{"compound": "amorphous In-Ga-Zn oxide (In:Ga:Zn = 2:1:2)", "system": "O atom (bonded to 1 In, 1 Ga and 2 Zn; 3.55 Å from the defect) at interstitial H (charge -1; as a hydroxyl; nearest metals Ga at 2.5 Å, Ga at 2.6 Å, Zn at 2.7 Å, Zn at 2.7 Å and Zn at 3.0 Å)", "method": "LAK on r2SCAN geometries", "remark": "such values missed their lab check; a learned potential made the glass; it may ionize in a larger cell; metals trap two of the electrons, and in HSE06 such forms are almost never as stable as charge +1; includes a lasting rearrangement of the glass; the sign means little, as η is near 1", "quadrupole coupling C_Q of ¹⁷O [MHz]": -1.95}
{"compound": "a free-standing (011) film of 5 cation layers cut from non-polar orthorhombic (Pbcn) ZrO2", "system": "indexed on a 5.0 × 5.6 × 5.2 Å cell, bare", "method": "one-shot HSE06 on r2SCAN+rVV10 orbitals and geometries", "remark": "this method missed its lab check; the Pbcn crystal isn't quite a minimum; it may have no barrier to the lower form; only metastable; the k-mesh can miss a band edge", "ionisation energy (from the bulk band edge, mean of both faces) [eV]": 7.40}